GGA-PBEsol gives Pb$_{2}$PdHgO$_{4}$ in P4/mmm, No. 123 a ΔH$_{f}$ of -0.57 eV per atom.